{"compound": "Ca7YPd8", "space_group": "Pmm2", "method": "r²SCAN", "crystal density [g cm⁻³]": 5.51, "E_compound − E_competing phases [meV atom⁻¹]": 6, "cohesive energy [eV per atom]": 3.93}
{"compound": "hexagonal PtPb", "method": "isotropic Eliashberg theory in PBEsol", "isotropic Eliashberg Tc [K]": 2.7}
{"compound": "magnesium aluminum oxide (MgAl7O)", "space_group": "P4/nmm, tetragonal", "method": "r²SCAN", "V/N [Å3/atom]": 15}
{"compound": "CaCo2GeO6", "space_group": "R-3", "method": "DD-r2SCANH with spin-orbit coupling", "minimum direct energy gap less the fundamental gap with the dielectric-dependent hybrid DD-r²SCANH [eV]": 0.01}